Computed values

compound & space group & case & functional & computed band gap [eV] \\
\hline
cubic Sr$_2$ZrPbO$_6$ & Fm-3m & - & PBEsol & 2.67 \\
rhombohedral Ti$_2$Ni$_2$AlP & R3m & - & r2SCANh & 0.88 \\
Sc2InAlN4 & P4/mmm & - & GW (G0W0 from PBEsol) & 1.92 \\
orthorhombic ordered Hf$_{0.25}$Zr$_{0.75}$O$_2$ & Pmm2 & under biaxial strain of +1.6% in the (100) plane & optB88-vdW & 4.15 \\